DFT-r2SCAN gives Mg$_{2}$AsBiO$_{6}$ in R3 (on the lattice of Mg2ScBiO6) an elastic Debye temperature θ$_{D}$ of 485.0 K. SevenNet-0 (machine-learned potential) gives Mg$_{2}$AgO$_{6}$I in R3 (R3 order with 88% unlike pairs) an elastic Debye temperature θ$_{D}$ of 374.2 K. DFT-PBEsol predicts that La$_{2}$SbTe in Cmme has an elastic Debye temperature θ$_{D}$ of 220.1 K. DFT-PBEsol predicts that CuHgAlTe$_{3}$ in Cm has an elastic Debye temperature θ$_{D}$ of 194.8 K. DFT-r2SCAN predicts that Li$_{2}$CaY$_{3}$S$_{6}$ in C2/m has an elastic Debye temperature θ$_{D}$ of 411.7 K. PET-OMat-S (machine-learned potential) gives CdSn$_{2}$Se$_{2}$Te in Fmmm an elastic Debye temperature θ$_{D}$ of 180.1 K. HISS predicts that Zn2HfSiO6 in R3 has an elastic Debye temperature θ$_{D}$ of 625.8 K. DFT-r2SCAN predicts that SnGeO$_{4}$ in I4$_{1}$/amd has an elastic Debye temperature θ$_{D}$ of 540.1 K.